Computed values

DFT-PBEsol gives Ba2Co3S5 (Cmmm) (remark: not the ground state; doubtful: it relaxed to a cell whose proportions differ from the given one's by over 8%) a lowest zone-centre optic mode frequency (negative when imaginary) of -74.03 cm^-1.

SevenNet-l3i5 (machine-learned potential) predicts that HfAuLi2 (#216) has a bulk modulus B0 of 82 GPa.

DFT-PBEsol gives Pb2Sn2HgTe5 (#8) a lowest zone-centre optic mode frequency (negative when imaginary) of 16.27 cm^-1.

DD-r2SCANH gives Rb2TlTaSe4 (#121) a calculated smallest direct gap of 3.846 eV.

DFT-PBEsol predicts that HfZr3N4Se2 (#8) has a longitudinal wave velocity of the polycrystalline aggregate of 6.076 km s⁻¹, a S-wave velocity of the polycrystalline material of 3.357 km s⁻¹ and an elastic-constant Debye temperature TD of 452.5 K.

MACE-MPA-0+D3(BJ) (machine-learned potential) predicts that Cs2TiSe3 (#63) (remark: without LO-TO splitting) has a top zone-centre optical mode of 342 cm^-1.

DFT (LDA) predicts that hexagonal BN ([11-20] axis strained uniaxially by -0.5%) has a total energy per atom referenced to zero strain of 0.624 meV atom⁻¹ and a tension-positive uniaxial stress of -4.368 GPa.

SG4 predicts that Ni2Pt2Al (C2/m) has an average volume per atom of 12.9 Å³ per atom.